Calculated properties

With HSE06+D3(BJ), we obtain for KSnFI2 (space group P21/m) a theoretical widest band gap in the vicinity of the Fermi level of 3.346 eV and a theoretical energy separation between the highest filled and lowest empty states of 3.346 eV. With PET-OMat-S (machine-learned potential), we obtain for Ge substituting for Al in CrFe2AlB4 (space group Pmmm) (1 in 4) a substitutional energy of 1.60 eV. Calculations on the neutral Nb vacancy (VNb) (site 1 of 2) in HfNb2WN2 (space group P4mm) (24-atom simulation cell, with respect to the elemental phases) with GGA-PBEsol yield a formation energy of 2.41 eV. Calculations on ordered Zr0.5Ti0.5O2 (space group Pmc21) with GGA-PBEsol yield a volume per atom of 12.8 A^3/atom. Calculations on Au2Ag3 (space group Immm) with EAM (force field) yield a lowest optical-branch frequency at the BZ center (negative for an imaginary mode) of 47.64 cm⁻¹. With GGA-PBEsol, we obtain for a P dopant on an O site (P_O) (2-fold site) in NaCdVO4 (space group Cmcm) (sublattice concentration 1/16) a substitutional energy of 5.19 eV. Calculations on the (101) facet of LaTa2Fe3 (space group P4/mmm) (slab thickness = 11.6 Å) with GGA-PBEsol yield a surface formation energy of 2.47 J/m^2. Calculations on the neutral O vacancy (Vac_O) (next to 1 V) in VRuMo2O10 (space group P4) (28-atom host supercell) with r²SCAN yield a D(E) averaged from about 0.4 eV below to about 0.4 eV above E_F of 0.174 states/eV per atom and a maximum local spin moment of 1.427 Bohr magnetons. With HSE, we obtain for CdZn4S2Se3 (space group R3m) a volume per atom of 22.9 A^3/atom. Calculations on the neutral Nb vacancy (VNb) in Na3NbS2Se2 (space group Fmm2) (32-atom host supercell) with HSE yield a theoretical widest band gap in the vicinity of the Fermi level of 1.312 eV, a theoretical energy separation between the highest filled and lowest empty states of 1.312 eV, a net spin magnetic moment per cell of 1 Bohr magnetons and a maximum local spin moment of 0.446 Bohr magnetons. With MACE-MPA-0+D3(BJ) (machine-learned potential), we obtain for a Si dopant on an As site (SiAs) in As2Te3 (space group P-1) (sublattice concentration 1/18) a substitutional energy of 0.17 eV. With r²SCAN, we obtain for a (10-10) film of RuCoCu (thickness of about 9 Å, with substitution of the outermost Cu by Pt) a D(E) averaged from about 0.2 eV below to about 0.2 eV above E_F of 0.842 states/eV per atom, a spin polarization ratio near the Fermi energy of -9.55 % and a maximum local spin moment of 2.120 Bohr magnetons. With HSE, we obtain for the neutral Ti vacancy (VTi) (5-fold site) in Ti4N3 (space group I4/mmm) (Ti-rich environment, 35 atoms per supercell) (remark: doubtful: it includes the strain energy of another functional's geometry) a formation energy of 4.25 eV. With GGA-PBEsol, we obtain for the (100) facet of YOs2Si2 (space group I4/mmm) (slab thickness = 8.2 Å) a WF of 4.58 eV. Calculations on Na2Li2PbSb2 (space group R-3m) with MS2 yield a theoretical minimum vertical band gap of 0.999 eV. Calculations on the (110) surface of V5Cr4Ni (space group P4/mmm) (6.1 Å film) with HSE yield a D(E) averaged from about 0.2 eV below to about 0.2 eV above E_F of 0.715 states/eV per atom. With HSE, we obtain for neutral antisite Cu on the Nb sublattice (CuNb) in NbCuAl (space group I4mm) (27-atom host supercell) a D(E) averaged from about 0.4 eV below to about 0.4 eV above E_F of 0.318 states/eV per atom. With r²SCAN, we obtain for neutral antisite Cu on the Ta sublattice (CuTa) (next to 8 Al and 4 Cu) in Ta2CuAl5 (space group P4/mmm) (32-atom host supercell) an avg. 1NN radial relaxation around the defect (+ outward, − inward) of -0.009 Å and a max. displacement of host atoms of 0.087 Å. With MACE-MPA-0 (machine-learned potential), we obtain for Ca2AuGa (space group Fm-3m) a Voigt–Reuss–Hill shear modulus of 20.21 GPa, a Young's modulus (Voigt–Reuss–Hill average) of 51.85 GPa, a stiffness matrix element C11 of 55.22 GPa, a stiffness matrix element C12 of 32.11 GPa, a stiffness matrix element C44 of 29.38 GPa and a ν_H of 0.283. Calculations on the (100) facet of ZrCoSi (space group Pnma) (slab thickness = 9.6 Å) with r²SCAN yield a D(E) averaged from about 0.2 eV below to about 0.2 eV above E_F of 0.589 states/eV per atom. Calculations on a neutral Sb interstitial in Pd3NiSb8 (space group R-3) (24-atom cell) with r²SCAN yield a max. displacement of host atoms of 2.037 Å. With HSE, we obtain for the (110) facet of CoPtCu2 (space group P4mm) (slab thickness = 7.5 Å) (remark: doubtful: it includes the strain energy of another functional's geometry) a surface formation energy of 1.64 J/m^2. With mBEEF, we obtain for a Bi dopant on a Zr site (BiZr) in a sheet of ordered Hf0.5Zr0.5SSe (16.7% Bi-doped) a WF of 6.72 eV. With PET-MAD-S 1.6 (machine-learned potential), we obtain for the neutral Hf vacancy (VHf) (site 2 of 2) in ordered Hf0.75Zr0.25Ru (space group Pmmm) (32-atom simulation cell, with respect to the elemental phases) a formation energy of 3.92 eV.